Computed values

Compound; Space group; Theory; Average nearest-neighbor distance around Pb (CN = 12) [Å]
BaPbHfZrO6; Pmmm; DFT (PBEsol); 2.935
SrPbHfRuO6; Pmmm; DFT (PBE); 2.880